According to r2SCAN+rVV10, SrInP in Pnma has a ΔH_f of -0.91 eV atom⁻¹. According to r2SCAN, CaMg2Au in Cmcm, #63 has a ΔH_f of -0.53 eV atom⁻¹. At the r2SCAN+rVV10 level, C17H17ClIN3O in Cc shows a ΔH_f of -0.05 eV atom⁻¹. At the r2SCAN level, TlCd2NpO6 in R3, #146 shows a ΔH_f of -1.77 eV atom⁻¹.